Simulation summary

GeH4 adsorbed on bare bixbyite Y2O3(111) (coverage 0.52 per nm², intact) was studied in rev-vdW-DF2//r2SCAN+rVV10 (remark: not checked against measurements), where its adsorption energy E$_{ads}$ (negative = exothermic) equals -0.38 eV.
Within optB88-vdW//rev-vdW-DF2, H-precovered Ru(0001) (11.8 H per nm²) with adsorbed RuO$_{4}$ (surface cell area 1.02 nm²) (remark: the same calculation in rev-vdW-DF2 missed its lab check on clean surfaces; it may split as it lands) is found to have an E$_{ads}$ (negative if bound) of -3.49 eV.
Within RPBE-D3//r2SCAN+rVV10, C$_{2}$H$_{6}$ on Si$_{0.5}$Ge$_{0.5}$(100)-(2×1):Cl, one Cl on every dimer atom (not dissociated, surface concentration 0.82E14 cm-2) (remark: not checked against measurements; one random arrangement of the alloy) is found to have an adsorption energy E$_{ads}$ (negative = exothermic) of -0.16 eV.
AlCl3 adsorbed on AlN(0001), with OH on three in four of the top Al atoms and H2O on the rest (coverage 1.00 per nm², intact) was studied in rev-vdW-DF2//r2SCAN+rVV10 (remark: not checked against measurements; the slab has an unscreened polarization field; counts from the monomer, though the vapour can be largely dimers; the surface is metastable, as it has a lower form; a bond of the surface opens), where its adsorption energy E$_{ads}$ (negative = exothermic) equals -2.59 eV.
Within r2SCAN+rVV10, HexSH adsorbed on amorphous Si3N4 with 4.3 NH2 and 4.3 NH per nm² (coverage 0.86 per nm², intact) (remark: not checked against measurements; one small patch, and a learned potential made the glass; the surface is metastable, as it has a lower form) is found to have an adsorption energy E$_{ads}$ (negative = exothermic) of -0.86 eV.
bis(N,N'-diisopropylacetamidinato)cobalt adsorbed on bare Cu(111) (not dissociated, surface concentration 0.67E14 cm-2) was studied in r2SCAN+rVV10 (remark: this method missed its lab check; partly dissociated, with a bond stretched by over 18%), where its adsorption energy E$_{ads}$ (negative = exothermic) equals -1.96 eV.
Within RPBE-D3//r2SCAN+rVV10, SiH$_{4}$* on rutile TiO$_{2}$(110) fluorinated with 5.2 on-top and 5.2 bridging F per nm² (not dissociated, surface concentration 0.87E14 cm-2) (remark: not checked against measurements; depends on the slab's thickness; the surface is metastable, as it has a lower form; at best metastable, as a reacted form is lower in r2SCAN+rVV10) is found to have an adsorption energy E$_{ads}$ (negative = exothermic) of -0.19 eV.
Within HSE06-D3//r2SCAN+rVV10, ClF3 adsorbed on amorphous SiO2 with 4.1 Si-CH3 per nm² (coverage 0.69 per nm², intact) (remark: not checked against measurements; one small patch, and a learned potential made the glass; at best metastable, as a reacted form is lower in r2SCAN+rVV10) is found to have an adsorption energy E$_{ads}$ (negative = exothermic) of -0.43 eV.